wurtzite AlN with C replacing N at the 180° domain wall on (11-20), armchair 180° wall, charge state -1, A = 107 Å² per defect, wall moved as a whole and held flat; r2SCAN+rVV10 (remark: not checked against measurements; uncorrected for its images' field, which can attract the wall); energy barrier for the domain wall to step through the defect in the easier direction: 1.884 eV; barrier to the wall stepping through the defect in the less favorable direction: 1.884 eV; overall activation energy for the domain wall to cross the defect, easier direction: 2.091 eV; highest overall energy barrier for domain-wall motion past the defect in the harder direction: 2.091 eV
one Co atom on free-standing monolayer 1H-WSe2 with two Se vacancies, one in each face and as close as they can be; HSE06+rVV10 on r2SCAN+rVV10 geometries (remark: the same calculation in r2SCAN+rVV10 missed its lab check); E_bind at the most favourable binding site, free-atom reference, positive when bound: 2.77 eV; relative energy of the permeation transition state (reference: isolated atom): -0.71 eV; ΔE at the most stable site, relative to an adatom on the defect-free sheet: -1.98 eV; energy difference between the penetration transition state and an adatom on the pristine sheet, positive if the transition state is higher: 0.08 eV
the reaction POF3* → PF3* + O* on Ru(0001); optB88-vdW//rev-vdW-DF2 (remark: the same calculation in rev-vdW-DF2 missed its lab check); activation energy from the adsorbed reactant: 0.00 eV; TS energy vs. gas-phase reactant: -0.95 eV
Mo2N (I41/amd), Al migration by the vacancy mechanism, on Mo's site, paired with a vacancy of Mo; r²SCAN (remark: not checked against measurements; the host's order may not be its lowest; the perfect host can distort, which makes this less sure; may not be converged with the cell's size); E_b(solute–vacancy), with E_b > 0 for attraction: 0.01 eV
monoclinic hafnium oxide, pair made of Si replacing Hf and an interstitial F atom, C1 geometry, q = -1; HSE06 at r2SCAN's lattice; d(Si–F) at the defect: 1.528 angstrom
CH3CH(CH)NCHCH adsorbed on Ni/Si-terminated NiSi(010) (axes b < a < c); rev-vdW-DF2 (remark: this method missed its lab check); E_form (ref. CH4(g), NH3(g), H2(g)): 4.08 eV
N_O in a-InGaZnO4, parent site O, CN = 4: Ga (2.02 Å), In (2.11, 2.16, 2.29 Å); HSE (remark: a learned potential made the glass; not checked against measurements, and a related check on crystals missed; a single hole may be bound too weakly; one site in one model); (0/-1) thermodynamic transition level below the conduction band edge: 1.16 eV; (0/-1) thermodynamic transition level above the valence band edge: 1.49 eV
P_Ir defect 2.3 Å beneath the Al/Ir-terminated (110) surface of IrAl, off-site relaxation of P; BEEF-vdW on rescaled rev-vdW-DF2 geometries (remark: the same calculation in rev-vdW-DF2 missed its lab check on pure metals); E_subst for P replacing Ir, with μ(P) = E(PH3, gas) − (3/2)E(H2, gas) and μ(Ir) = E(solid Ir) per atom: 2.25 eV; E_seg (vs. equivalent site 4.4 Å deep, negative when this site is preferred): -0.88 eV
gaseous CuCp(py), name: (cyclopentadienyl)(pyridine)copper; ωB97M-V//ωB97X-D3(BJ); E(cation, optimized) − E(cation, neutral geometry): -0.10 eV; energy change on structural relaxation of the anion after vertical electron attachment: -0.23 eV
the gas-phase dissociative ionization e⁻ + PH2(OiPr) → PH(OiPr)⁺ + H + 2 e⁻; ωB97M-V//ωB97X-D3(BJ) (remark: not checked against measurements); thermochemical threshold at 0 K: 10.74 eV
the gas-phase dissociation WCl3Br2⁻ → WCl3Br⁻ + Br; ωB97M-V//ωB97X-D3(BJ) (remark: not checked against measurements; far from the other functionals); dissociation energy at 0 K: 3.25 eV
hydroxylated β-Ga2O3(010) surface (5.8 terminal OH nm⁻², 5.8 bridging OH nm⁻²), reaction O-GaEt2* + H2O → O-GaEt(OH)* + C2H6 (co-reactant's ligand exchange; following O-H* + GaEt3 → O-GaEt2* + C2H6; the grafted Ga is bonded to one O and one OH of the surface), slab model with a 1.37 nm² lateral cell; transition-state theory on ωB97M-V//r2SCAN+rVV10 (remark: r2SCAN+rVV10 missed its lab check on barriers; a higher saddle may lie on the way; a lower path may exist; the barrier may be largely the molecule's release from another site); log10 k (s⁻¹) for barrier crossing from the adsorbed state, 300 °C: 0.2; log10 k (s⁻¹) for barrier crossing from the adsorbed state, 400 °C: 2.1